{"formula": "amorphous InGaZnO4 of low density (5.24 g/cm³)", "case": "Ga atom (bonded to 4 O; 3.08 Å from the defect) at an O vacancy holding one H (charge +1; as H on metal; the missing O was bonded to 2 Ga and 1 Zn; nearest metals Ga at 1.9 Å, Zn at 2.7 Å, Ga at 3.1 Å, Zn at 3.2 Å and Ga at 3.3 Å)", "xc": "HSE06 on r2SCAN geometries", "remark": "such values missed their lab check; a learned potential made the glass", "quadrupole coupling C_Q of ⁷¹Ga [MHz]": -21.7}